First-principles data

MS2 predicts that AlB2-type TaB2 has a DOS near EF (about ±0.4 eV) of 0.320 states/eV per atom. BEEF-vdW predicts that tetragonal ZnCu6Ni [P4/mmm, tetragonal] has a DOS near EF (about ±0.4 eV) of 0.352 states/eV per atom. DFT (LDA) gives the neutral Ti vacancy (V_Ti) in cubic AlCuRhTi [F-43m, cubic] (cell size N_atoms = 32) a DOS near EF (about ±0.4 eV) of 0.734 states/eV per atom. DFT-r2SCAN gives neutral antisite Se on the Te sublattice (Se_Te) in rhombohedral LaSrTeSe [R3m, rhombohedral] (cell size N_atoms = 28) a DOS near EF (about ±0.4 eV) of 0.470 states/eV per atom. r2SCAN+SOC predicts that a Li-on-Zn substitution (Li_Zn) in trigonal Zn3AuRhIrZr3 [P3, trigonal] (on 1 of 9 sublattice sites) has a DOS near EF (about ±0.4 eV) of 0.581 states/eV per atom. vdW-DF2 gives the neutral Si vacancy (V_Si) in hexagonal Cu5Si [P-62m, hexagonal] (cell size N_atoms = 36) a DOS near EF (about ±0.4 eV) of 0.299 states/eV per atom. vdW-DF3-opt2 gives tetragonal Sn3NiSr [I4mm, tetragonal] a DOS near EF (about ±0.4 eV) of 0.363 states/eV per atom. optB88-vdW predicts that orthorhombic PbSn4In3Co4 [Amm2, orthorhombic] has a DOS near EF (about ±0.4 eV) of 0.760 states/eV per atom.